Simulation summary

optB86b-vdW on r²SCAN geometries gives an aluminum atom occupying a silicon lattice site (Al<sub>Si</sub>) in Ti<sub>3</sub>SiC<sub>2</sub> [P6<sub>3</sub>/mmc] (remark: not checked against measurements) a solution energy (against bulk Al and bulk Si) of 0.36 eV.
HSE06 (partly with r²SCAN force constants) + T-matrix and Boltzmann transport gives a cobalt atom occupying a magnesium lattice site (Co<sub>Mg</sub>) in rock-salt MgO (neutral, 3 unpaired electrons, 1e20 defects/cm³) (remark: the same calculation in r2SCAN missed its lab check; leaves out scattering by the defect's spin or reorientation) a mean phonon-defect scattering rate (2 THz) of 0.27 ns⁻¹, a mean phonon-defect scattering rate (3 THz) of 2.0 ns⁻¹, a mean phonon-defect scattering rate (4 THz) of 12 ns⁻¹, a mean phonon-defect scattering rate (6 THz) of 130 ns⁻¹, a mean phonon-defect scattering rate (8 THz) of 47 ns⁻¹ and a mean phonon-defect scattering rate (12 THz) of 43 ns⁻¹.
r²SCAN on HSE06 geometries gives a nitrogen–silicon divacancy (V<sub>N</sub>–V<sub>Si</sub>) in Si<sub>2</sub>N<sub>2</sub>O [Cmc2<sub>1</sub>] (charge +1, spin 1, about C1 symmetry, nucleus: N with 1 N at 1.40 Å and 2 Si at 1.82 to 1.95 Å, 5.05 Å from the atom with the most spin) (remark: the sign means little, as η is near 1) a quadrupole coupling eQVzz/h of ¹⁴N of 4.18 MHz.
LC-ωPBE-D3(BJ)/SMD//B3LYP-D4 predicts that the aqueous cleavage of the Si-Si bond of Si(SiH3)(CH3)(OH)-SiH3 (a cluster model of silicon with carbon) by OH⁻ (3 further explicit waters, etchant at 1 mol/L, associative path) (remark: this method missed its lab check; the change with temperature is unreliable; B3LYP-D4 and ωB97M-V disagree, so the saddle may be misplaced) has a log10 of the Eyring rate per bond in s⁻¹ (80 °C, 1 mol/L of etchant) of 1.8.
r²SCAN on r²SCAN+rVV10 geometries gives a freestanding ZrO<sub>2</sub> membrane with (100) faces and 6 cation layers, derived from the polar oIII polymorph (Pca2_1) (polar axis c, with 1 × (O added as a peroxide) on each face per 26 Å² cell) (remark: not checked against measurements; it may have no barrier to the lower form; only metastable) a surface energy (mean of both faces, relative to the crystal and free O2 at 0 K) of 1.54 J/m2, an energy relative to the bulk monoclinic (P21/c) phase and free O2 at 0 K of 463.5 meV per cation, an energy change from the bare film (per O added as a peroxide, taking up O2, negative if favorable) of 0.064 eV and a magnitude of the difference between its faces' vacuum levels of 0.00 eV.
optB88-vdW//rev-vdW-DF2 gives CHCHCHC_ads on iridium (211) (remark: the same calculation in rev-vdW-DF2 missed its lab check) a formation energy (against CH4(g) and H2(g)) of 3.19 eV.
HSE06 on r²SCAN geometries gives a Ga atom (bonded to 5 O; 3.27 Å from the defect) at an O vacancy (charge +2; the missing O was bonded to 3 Ga; nearest metals Ga at 2.2 Å, Ga at 2.3 Å, Ga at 2.7 Å, Ga at 3.3 Å and Ga at 3.8 Å) in amorphous form of Ga<sub>2</sub>O<sub>3</sub> (remark: such values missed their lab check; a learned potential made the glass) a quadrupole coupling C_Q of ⁷¹Ga of 7.8 MHz.
rev-vdW-DF2//r²SCAN+rVV10 gives MoO2Br2 adsorbed on a full inhibitor layer of bis(dimethylamino)dimethylsilane (bound by SiMe2(NMe2)2 + H* → SiC4H12N* + C2H7N; 1.8 per nm²), less one molecule per cell, on a-Al<sub>2</sub>O<sub>3</sub> slab with 7.2 surface OH per nm² (1.11 nm² cell) (remark: not checked against measurements; includes a rearrangement of the surface; one patch of a glass that a learned potential made; the slab has a lower form) a molecular adsorption energy (negative if bound) of -1.23 eV.